Q: What does rev-vdW-DF2 give for MoO2Br2 adsorbed on Mo(110) precovered with 5.3 Br per nm² (1.12 nm² cell) (remark: the layer rearranges into a higher form than its reference, and a lower one may exist)?
A: The shortest adsorbate-surface Mo-Mo bond length is 2.52 Å, the d(Br_ads–Mo_surf), shortest is 2.79 Å, the d(O_ads–Mo_surf), shortest is 2.05 Å, the largest Mo-Br bond length inside the adsorbate is 2.61 Å and the largest Mo-O bond length inside the adsorbate is 2.11 Å.

Q: What does rev-vdW-DF2 give for MoH on Mo/N-terminated β-Mo$_{2}$N(001)?
A: The shortest adsorbate-surface Mo-Mo bond length is 2.39 Å, the d(H_ads–Mo_surf), shortest is 1.80 Å and the d_Mo–H of the adsorbed species is 2.04 Å.